Na4BrF3 (Pm-3m) was studied in GGA-PBE (remark: doubtful: the cell and its end members may not have kept one structure), where its energy of mixing from NaF and NaBr in the Fm-3m structure equals 189.6 meV/atom.
Na2BrF (P4/mmm) was studied in GGA-PBE (remark: doubtful: the cell and its end members may not have kept one structure), where its energy of mixing from NaF and NaBr in the Fm-3m structure equals 192.9 meV/atom.